{"formula": "film of tetragonal Ba2PbO4(001) on cubic Si(100)", "xc": "r2SCAN+rVV10 with HSE06 band edges", "valence-band edge of Ba2PbO4 above that of Si [eV]": -2.70, "conduction-band edge of Ba2PbO4 above that of Si [eV]": -1.41}
{"formula": "tetragonal Sn(101)/monoclinic Pt3Si(11-1) junction, lattice match 3", "xc": "r2SCAN+rVV10", "interface separation energy [J m-2]": 2.32, "smallest cross-interface atomic separation [Å]": 2.62, "contact potential [eV]": -1.12}
{"formula": "Ag(111) coating on Mo2N(101)", "xc": "r2SCAN+rVV10", "work of interfacial separation per unit area [J m-2]": 1.92, "W_adh (upper limit 2 × metal surface energy) [J m-2]": 1.92, "Young–Dupré contact angle [degrees]": 56.6, "interfacial separation [Å]": 2.14}
{"formula": "hexagonal MoS2(0001) contacted by orthorhombic CrB(021)", "xc": "r2SCAN+rVV10 with HSE06 band edges", "remark": "this method failed a lab check: a barrier's change between two metals on one substrate", "barrier height Φ_Bn [eV]": 0.712, "barrier height Φ_Bp [eV]": 0.734}
{"formula": "bcc Nb(110)/trigonal Si3N4(10-10) junction, lattice match 2", "xc": "r2SCAN+rVV10", "remark": "this method failed a lab check: work of separation", "interface separation energy [J m-2]": 3.96}
{"formula": "rhombohedral ScBO3(10-14)/scheelite-type HfGeO4(001) junction", "xc": "r2SCAN+rVV10", "interface separation energy [J m-2]": 0.976, "smallest cross-interface atomic separation [Å]": 1.91, "interface dipole (ID) [eV]": -0.134}
{"formula": "cubic MnO(100)/cubic Si(100) junction", "xc": "r2SCAN+rVV10", "smallest cross-interface atomic separation [Å]": 1.70, "interface dipole (ID) [eV]": -1.35}
{"formula": "TiSi2(010) (Fddd)/orthorhombic Si2N2O(010) junction", "xc": "r2SCAN+rVV10", "remark": "this method failed a lab check: work of separation", "interface separation energy [J m-2]": 2.23}